DFT results

A (111)-oriented surface of PdY2Si3 in Fmmm (top layer 2 Si, then 2 Y) was studied in r2SCAN, where its Δz of surface Si (positive away from the slab center) equals -0.13 angstrom.